Simulation summary

r2SCAN with semicore states predicts that an O atom (bonded to 2 In, 1 Ga and 1 Zn at 1.90 to 2.22 Å) in amorphous InGaZnO4 of low density (5.53 g/cm³) (defect-free, quenched sample 6) (remark: such values missed their lab check; a learned potential made the glass) has a nuclear quadrupole coupling constant C_Q of ¹⁷O of 2.86 MHz.